DFT results

BaBi3 (space group Pm-3m, cubic), Sb on the Bi site, 1 in 24 by OFR2 (remark: doubtful: it includes the strain energy of another functional's geometry) → ΔE_sub 0.1 eV
TaCo7 (space group Fm-3m, cubic), Mo on the Ta site, 1 in 4 by r2SCAN+rVV10 (remark: doubtful) → ΔE_sub 1.1 eV